{"formula": "In3Ga3Al2Sb8", "sg": "Cm", "xc": "PBEsol", "remark": "doubtful: it includes the strain energy of another functional's geometry", "ΔH_mix relative to Ga3AlSb4 (Amm2) and In3AlSb4 (Amm2) [meV atom⁻¹]": 7.411}
{"formula": "InGa2AlSb4", "sg": "Ima2", "xc": "PBEsol", "remark": "doubtful: it includes the strain energy of another functional's geometry", "ΔH_mix relative to Ga3AlSb4 (Amm2) and In3AlSb4 (Amm2) [meV atom⁻¹]": 6.685}